Calculated properties

* single gas-phase pair of neutral Ga and Sn atoms, lowest electronic state found, unrestricted calculation: scalar-relativistic r²SCAN net number of unpaired spins (2.4 Å apart) 3
* an isolated pair of neutral Ni and Rh atoms, lowest electronic state found, spin-unrestricted: scalar-relativistic r²SCAN net number of unpaired spins (0.3 Å apart) 1, net number of unpaired spins (0.35 Å apart) 1, net number of unpaired spins (0.4 Å apart) 1, net number of unpaired spins (0.45 Å apart) 1, net number of unpaired spins (0.5 Å apart) 1, net number of unpaired spins (0.6 Å apart) 3
* single gas-phase pair of neutral Mn and Ir atoms, lowest electronic state found, unrestricted calculation: scalar-relativistic LDA (remark: unlike r2SCAN's) net number of unpaired spins (1.1 Å apart) 2, net number of unpaired spins (2 Å apart) 4
* single gas-phase pair of neutral Ag and Au atoms, lowest electronic state found, unrestricted calculation: scalar-relativistic Hartree-Fock (remark: unlike r2SCAN's) net number of unpaired spins (1.2 Å apart) 4, net number of unpaired spins (1.3 Å apart) 2
* single gas-phase pair of neutral Ru and Re atoms, lowest electronic state found, unrestricted calculation: scalar-relativistic r²SCAN net number of unpaired spins (1 Å apart) 3, net number of unpaired spins (1.1 Å apart) 3, net number of unpaired spins (1.2 Å apart) 3, net number of unpaired spins (1.3 Å apart) 3, net number of unpaired spins (1.4 Å apart) 3, net number of unpaired spins (1.5 Å apart) 3
* single gas-phase pair of neutral Ar and Cu atoms, lowest electronic state found, unrestricted calculation: scalar-relativistic Hartree-Fock (remark: unlike r2SCAN's) net number of unpaired spins (0.25 Å apart) 3, net number of unpaired spins (0.35 Å apart) 3
* single gas-phase pair of neutral Mg and Ta atoms, lowest electronic state found, unrestricted calculation: scalar-relativistic r²SCAN (remark: spin-contaminated, so the true ground state's may differ) net number of unpaired spins (1.8 Å apart) 5
* single gas-phase pair of neutral Sr and Hf atoms, lowest electronic state found, unrestricted calculation: scalar-relativistic MP2 (remark: unlike r2SCAN's) net number of unpaired spins (1.2 Å apart) 0.00, net number of unpaired spins (1.8 Å apart) 0.00, net number of unpaired spins (2 Å apart) 2
* an isolated pair of neutral Zr and Sb atoms, lowest electronic state found, spin-unrestricted: scalar-relativistic r²SCAN net number of unpaired spins (0.35 Å apart) 3, net number of unpaired spins (0.4 Å apart) 1, net number of unpaired spins (0.45 Å apart) 1, net number of unpaired spins (0.5 Å apart) 5, net number of unpaired spins (0.6 Å apart) 1, net number of unpaired spins (0.7 Å apart) 1
* single gas-phase pair of neutral Si and Os atoms, lowest electronic state found, unrestricted calculation: scalar-relativistic MP2 (remark: unlike r2SCAN's) net number of unpaired spins (0.6 Å apart) 0.00, net number of unpaired spins (1.8 Å apart) 0.00, net number of unpaired spins (2 Å apart) 0.00
* an isolated pair of neutral C and Ru atoms, lowest electronic state found, spin-unrestricted: scalar-relativistic CCSD(T) (remark: unlike r2SCAN's) net number of unpaired spins (0.15 Å apart) 0.00
* single gas-phase pair of neutral Se and Rb atoms, lowest electronic state found, unrestricted calculation: scalar-relativistic LDA (remark: unlike r2SCAN's) net number of unpaired spins (0.4 Å apart) 1